| crystal | symmetry | case | method | remark | result |
|---|---|---|---|---|---|
| bare α-Al2O3(0001) | - | reaction InMe3 → InMe2* + Me* (dissociative adsorption), 1.37 nm² cell | r2SCAN+rVV10 | other bonds change too | zero-point correction to the reaction energy (from the separated reactants to the product) -0.01 eV |
| the aqueous cleavage of the Si-N bond of Si(NHSiH3)(NH2)2-NHSiH3 (a cluster model of silicon nitride) by OH⁻ | - | 3 further explicit waters, etchant at 1 mol/L, an alternative to the lowest path found, associative path | ωB97M-V/C-PCM//B3LYP-D4 | this method missed its lab check; ωB97M-V's Si-N barriers are far below those from measured etch rates | Gibbs free energy barrier at 25 °C (largest rise from the reactants or any preceding minimum) 71.2 kJ mol⁻¹ |
| MeCp adsorbed on Ru(0001) | - | - | r2SCAN+rVV10//rev-vdW-DF2 | the same calculation in rev-vdW-DF2 missed its lab check | formation energy with CH4(g) and H2(g) as reference states 4.53 eV |
| charge-compensated Gd-doped tetragonal Hf0.5Zr0.5O2 (P42/nmc) with Gd on 12.5% of cation sites and vacancies on 3.12% of O sites | - | clamped to the polar phase's (111) plane at +2% biaxial strain, in its own lowest orientation, one quasi-random Hf14Zr14Gd4O62 cell | r2SCAN+rVV10 | the tetragonal cell is distorted, and is tetragonal only on average | volume/cation 34.64 Å3; average in-plane stress (positive = tensile, negative = compressive) 4.2 GPa |
| (0001) slab in vacuum with 3 cation layers cleaved from bulk wurtzite GaN (space group P6_3mc) | - | 2×2 cell, with 3 × (OH⁻ added on the positive face and H⁺ added on the negative face) per 35 Å² cell | HSE06 on r2SCAN+rVV10 geometries | this method missed its lab check; sensitive to the arrangement of H; the k-mesh can miss a band edge | ionization energy from the bulk VBM at the positive polar surface 7.38 eV; ionization energy from the bulk VBM at the negative polar surface 4.86 eV |
| amorphous HfO2 surface at a coverage of 6.7 OH per nm² | - | surface O atom (bonded to H and Hf, and to Sn of the adsorbate; donating an H bond to O; 1.7 Å below the adsorbate-free surface's top heavy atom; one of 2 alike) beside reacted Sn(NMe2)4 (turned into C8H25N4Sn (with H from the slab, on Hf and O)), coverage 0.84 per nm² | HSE06 ΔSCF on r2SCAN+rVV10 geometries | its lab check passed, but had no case like this; one small patch, and a learned potential made the glass; other products may be lower | O 1s binding energy (referenced to the vacuum level of the adsorbate-free surface, calibrated to one measured line) 536.21 eV; O 1s chemical shift referenced to the substrate's own O 1s line 1.86 eV |
| hydrolysis of the Ge–H bond in the germanium cluster model GeH(GeH3)2–H in aqueous solution | - | 3 further explicit waters, in pure water, direct path with no adduct | PBE0-D3(BJ)/SMD//B3LYP-D4 | this method missed its lab check; the change with temperature is unreliable; ωB97M-V's barriers for Ge and SiGe are far above those from measured etch rates | base-10 logarithm of the per-bond Eyring rate (s⁻¹) in neat water at 80 °C -14.8; base-10 logarithm of the per-bond Eyring rate (s⁻¹) in neat water at 160 °C -11.3 |
| N_O in low-density a-InGaZnO4 (5.24 g/cm³) | - | at an O site originally bonded to Ga at 1.81 Å, Ga at 1.86 Å, Zn at 2.00 Å | HSE06 (relaxed in HSE06) | a learned potential made the glass; not checked against measurements, and a related check on crystals missed; one site in one model; includes a lasting rearrangement of the glass | effective U of the defect 1.38 eV |
| OH-terminated amorphous SiO2 (4.1 OH/nm²) | - | reaction O-H* + O-Si(OEt)3* → (O)2Si(OEt)2* + EtOH (later ligand exchange; following O-H* + Si(OEt)4 → O-Si(OEt)3* + EtOH; the grafted Si is bonded to one O of the surface), 1.45 nm² cell | ωB97M-V//r2SCAN+rVV10 | not checked against measurements; one patch of a glass that a learned potential made | reaction energy including product desorption 0.97 eV; reaction energy to infinitely separated products (best site among those sampled) 0.73 eV; reaction energy with products still adsorbed 0.50 eV; desorption energy of the volatile product 0.47 eV |
| Si(111) with one H on each top Si atom | - | etch step (*Si)SiCl3 + HCl(g) → *SiH + SiCl4(g) (HCl breaking the last Si-Si back bond; once the site has reacted with 2 HCl), 1.15 nm² cell | RPBE//r2SCAN+rVV10 | not checked against measurements; other bonds change too | ΔE from separated reactants to adsorbed products, prior to desorption -1.03 eV |
| reaction IrCl(CO)3(g) + 1/2 SiH4(g) → Ir(s) + 1/2 SiCl2(g) + 3 CO(g) + H2(g) | - | - | CCSD(T) with measured sublimation enthalpies | - | ΔH_rxn(298 K) 1.27 eV |
| adsorbed W3 cluster on the basal plane of monolayer 1T-PtSe2 | - | lowest form found, unreacted with the surface | r2SCAN+rVV10 | this method missed its lab check; rests on an intact structure that is metastable against reacting with the surface; the flat form isn't level | formation energy per metal atom (reference: bulk metal) 4.08 eV; E_b/n relative to isolated gas-phase atoms (positive = bound) 4.28 eV |
| Cl⁺ fragment ion production via e⁻ + Ta(CF3)Cl4 → Ta(CF3)Cl3 + Cl⁺ + 2e⁻ in the gas phase | - | - | ωB97M-V//ωB97X-D3(BJ) | not checked against measurements | E_th (thermochemical, 0 K) 16.63 eV |
| Co at the Σ11 (332)[1-10] symmetric tilt grain boundary of fcc Cu | - | substituting for Cu 2.7 Å from the boundary plane, one solute atom per 1.20 nm² | r2SCAN | this method missed its lab check | energy change on moving the solute from a substitutional site in bulk Cu to the segregation site 0.01 eV |
| BaCu2Sb2 | P4/nmm | r2SCAN structure | r2SCAN+SOC + Boltzmann transport with a constant mean free path | the same calculation in r2SCAN missed its lab check; so anisotropic that a polycrystal's value can lie far from the mean | initial slope dρ_H/dB of the ordinary Hall resistivity for B ∥ a at 295 K (negative if electron-like) 7.48 ×10⁻¹⁰ m³/C; low-field ordinary Hall coefficient R_H at 295 K for B ∥ c 2.34 ×10⁻¹⁰ m³/C; direction-averaged ordinary low-field Hall coefficient R_H at 295 K (negative for electrons) 5.76 ×10⁻¹⁰ m³/C |
| gaseous Si(SiH3)Cl | - | name: chloro(silyl)silicon | ωB97M-V//ωB97X-D3(BJ) | - | contribution of silicon 3p atomic orbitals to the molecular orbital holding the excess electron in the relaxed anion 84 %; contribution of chlorine 3p atomic orbitals to the molecular orbital holding the excess electron in the relaxed anion 7 %; contribution of hydrogen 1s atomic orbitals to the molecular orbital holding the excess electron in the relaxed anion 6 %; r_rms (added-electron orbital, anion at its optimized geometry) 2.0 Å |
| Si0.5Ge0.5(100)-(2×1), with one Cl on each dimer atom | - | one impact of a neutral 25 eV Ar atom, incident along the normal, aimed at a point 0.1 Å from the middle of the widest gap between the top atoms, on a line that passes 1.85 Å from Ge 1.2 Å below the top and 0.23 Å from Ge 2.5 Å below the top, slab at 0 K, depths below the host's highest atom, negative above it | r2SCAN molecular dynamics | one trajectory, not a mean | E_kin of the projectile at 37.1 fs 23.78 eV; E_kin of the projectile at 43.3 fs 21.30 eV; E_kin of the projectile at 57.2 fs 3.41 eV; E_kin of the projectile at 70.1 fs 1.10 eV; E_kin of the projectile at 129.8 fs 2.47 eV; E_kin of the projectile at 183.8 fs 2.42 eV |
| Al | Fm-3m, no. 225 | diffusion of the Nb_Al-V_Al complex, path: the lowest for long-range travel | RPBE | - | migration energy barrier 1.91 eV |
| hole-induced peroxide defect (self-trapped holes, net charge +2) in amorphous In-Ga-Zn oxide of atomic ratio In:Ga:Zn = 1:1:2 | - | on atoms within a few Å of an O site at the top of the valence band, originally bonded to Zn at 1.93 Å, In at 2.13 Å, Zn at 2.15 Å, In at 2.45 Å | HSE06 (relaxed in HSE06) | a learned potential made the glass; not checked against measurements, and a related check on crystals missed; one site in one model; includes a lasting rearrangement of the glass | trap depth E_c − E_t (2+/0) 2.03 eV; trap depth E_c − E_t (2+/+) 1.81 eV; trap level E_t − E_v (2+/0) 0.52 eV; trap level E_t − E_v (2+/+) 0.75 eV |
| gas-phase dissociation TaMe⁻ → Ta⁻ + CH3 | - | - | ωB97M-V//ωB97X-D3(BJ) | not checked against measurements; an atom's spin-orbit lowering may be too small | energy of dissociation at 0 K 3.18 eV |
| 4H-SiC(000-1) with hydrogen surface termination | - | reaction SiH4(g) + H* → SiH3* + H2(g) (exchange with a surface group; the molecule's Si atom gives one of its own H atoms to the leaving group, and takes the surface's) at a surface C atom, 0.98 nm² cell | HSE06-D3(BJ)//r2SCAN+rVV10 | its k-points omit Γ, so the gap may be too wide | calculated thin-slab E_g including surface states prior to reaction 3.81 eV; highest occupied level of the slab relative to the vacuum level before the reaction -4.56 eV; slab LUMO energy relative to vacuum before the reaction step -0.75 eV; calculated band gap of the thin slab after the reaction step (surface states included, any gas-phase product removed) 3.81 eV; energy of the slab's highest occupied state with respect to vacuum after reaction and desorption of any gaseous byproduct -4.96 eV; E_LUMO − E_vac of the slab after reaction, with any gaseous byproduct removed -1.14 eV |
| Ru(0001)/a-SiO2/Ru(0001) (+1.1 O/nm²) | - | O atom (bonded to 2 Si at 1.66 to 1.67 Å and 1 Ru at 2.44 Å; 2.5 Å into the amorphous SiO2 from the electrode's outer plane) in a stack | r2SCAN | one small model of the interface | topological (Bader) charge of O in the ground state -1.66 e; electron gain on the core-hole atom in bands within about 1 eV of the Fermi level 0.00 |
| wurtzite OZn | P63mc, no. 186 | point defect Ru_Zn, charge +3, spin 1/2, about Cs symmetry, nucleus: Ru with 5 O at 1.77 to 2.08 Å, part of the defect and with the most spin | HSE06 | not checked against measurements | quadrupolar coupling constant of ruthenium-101 -289 MHz; asymmetry parameter η 0.89 |
| gas-phase electron–PH2Cl collision process yielding the PH2⁺ fragment ion, a neutral Cl atom and 2 free electrons | - | - | PBE0-D3(BJ)//ωB97X-D3(BJ) | not checked against measurements | E_th (thermochemical, 0 K) 13.30 eV |
| reaction of BBr3 with HI to form BBr2I and HBr in the gas phase | - | - | CCSD(T)//ωB97X-D3(BJ) | the same calculation in ωB97M-V missed its lab check on activation energies; its basis overbinds saddles with such heavy atoms, so the barrier is probably too low | singlet TS enthalpy relative to isolated reactants (T = 298 K) 88.4 kJ mol⁻¹ |
| Al substituting for Co at the Σ3 (112)[1-10] symmetric tilt grain boundary in fluorite CoSi2 | - | 2.89 solute atoms per nm² | PBEsol + Landauer transport | the same calculation in r2SCAN missed its lab check on pure metals' clean boundaries; the solute changed the boundary's structure; may not be converged | solute-induced increase in specific grain boundary resistance -0.15 fΩ m²; AR 1.45 fΩ m²; mean reflection coefficient for electrons 54.3 %; areal Landauer conductance 0.3735 ×10¹⁵ S/m² |
| bare Co(0001) surface | - | C atom (in CH3O2S; bonded to 3 H and S) of reacted MeSO3H (split into CH3O2S (on Co) and OH (on Co)), coverage 1.19 per nm² | RPBE ΔSCF on r2SCAN+rVV10 geometries | its lab check passed, but had no case like this; other products may be lower | binding energy of the C 1s photoemission line (zero at the Fermi level, calibrated using one measured line) 285.17 eV |
| electron-impact dissociative attachment of BH2 gas forming BH and H⁻ | - | - | B2GP-PLYP-D3(BJ)//ωB97X-D3(BJ) | not checked against measurements | E_th (thermochemical, 0 K) 3.10 eV |
| TaN | P-6m2 | Al migration by the vacancy mechanism, on N's site, paired with a vacancy of N | optB86b-vdW on r2SCAN geometries | not checked against measurements; may not be converged with the cell's size | solute–vacancy binding enthalpy at 0 K (positive when the pair is bound) 0.76 eV |
| Si–N bond scission in Si(NH2)3-N(CH3)SiH3, a molecular model of SiCN, via acidic hydrolysis with H3O⁺ in water | - | 3 further explicit waters, etchant at 1 mol/L, associative path | ωB97M-V/C-PCM//B3LYP-D4 | this method missed its lab check; probably overstates the barrier, as another protonated group would leave first; ωB97M-V's Si-N barriers are far below those from measured etch rates | Gibbs free energy barrier at 25 °C (largest rise from the reactants or any preceding minimum) 69.2 kJ mol⁻¹; log10 of the Eyring rate constant per bond (s⁻¹) at 25 °C and 1 M etchant 0.7 |
| O⁺ fragment ion production via e⁻ + SOCl2 → SCl2 + O⁺ + 2e⁻ in the gas phase | - | - | CCSD(T)//ωB97X-D3(BJ) | not checked against measurements | E_th (thermochemical, 0 K) 17.82 eV |
| hydroxylated beta-Ga2O3 (010) surface with 5.8 terminal and 5.8 bridging OH groups per square nanometre | - | reaction O-GaMe2* + N2O → O-GaMe(OMe)* + N2 (oxidant's insertion; following O-H* + GaMe3 → O-GaMe2* + CH4; the grafted Ga is bonded to one O and one OH of the surface), 1.37 nm² cell | HSE06-D3(BJ)//r2SCAN+rVV10 | not checked against measurements | barrier height referenced to the adsorbed state 2.43 eV; transition-state energy relative to the separated reactants 2.13 eV; reverse reaction barrier relative to the adsorbed product state 5.19 eV; overall energy barrier including desorption (largest rise from any state to a later one) 2.43 eV |